DFT results

At the PBEsol level, rock-salt CdTe shows a lattice parameter a of 5.985 Å, a mass density of 7.436 g/cm^3, a mean nearest-neighbour distance of 2.993 Å, a shortest bond length from Cd to its first coordination sphere of 2.993 Å and a longest Cd–X distance (X = first-shell neighbor) of 2.993 Å. When CdTe (F-43m) is measured, the density is 5.8 g/cm³ (approximate, rounded value).

At the PBE level, Er<sub>2</sub>FeB<sub>2</sub> (P4<sub>2</sub>/mnm, #136) shows a lattice parameter a of 5.645 Å and a c lattice constant of 9.915 Å.